MoTe3S8 in #166 by rVV10 (remark: doubtful: the cell and its end members may not have kept one structure) => E_mix (ref. TeS2 and MoS2, both R-3m) 35.84 meV atom⁻¹